Computed values

crystal, symmetry, system, theory, result, expt.
SSeTl, "C2, no. 5", (10-1) face, r2SCAN+rVV10, E_surf 0.31 J/m2, -
Ca3N2, Ia-3, -, HSE06, theoretical bandgap energy 2.05 eV, "band gap = 1.55 eV (α, anti-bixbyite)"
cobalt(III) phosphate, "Cc, no. 9", -, r2SCAN+U, calculated density 2.75 g/cm³; energy relative to competing phases 68 meV per atom, -
strontium metaniobate, "Pnma, no. 62", (101) face, r²SCAN, E_surf 0.95 J/m2, -
Ca2InN4P, "P2_1, no. 4", (101) face, r²SCAN, E_surf 0.93 J/m2, -
CdRb2SnTe4, "I-42m, no. 121", -, HISS, theoretical electronic band gap at the HISS level 1.82 eV; theoretical HISS minimum direct gap minus fundamental gap 0.32 eV, -
AgF6GeK, "P312, no. 149", -, r2SCAN+rVV10, formation enthalpy -2.52 eV atom⁻¹, -
strontium hydride bromide, "P4/nmm, no. 129", -, r2SCAN+rVV10, formation enthalpy -1.63 eV atom⁻¹, -